Si(100)-(2×1), with one F on each dimer atom, surface Si atom (bonded to F and 2 Si, and to F of the adsorbate; 1.4 Å below the adsorbate-free surface's top heavy atom; one of 2 alike) beside reacted XeF2 (split into Xe (with no bond to the surface) and 2 × F (on Si)), coverage 0.85 per nm² | r2SCAN+rVV10 (remark: other products may be lower) | Si-F bond distance: 1.60 Å | r(Si-Si): 2.35 Å | Si–F bond length to the adsorbate: 1.58 Å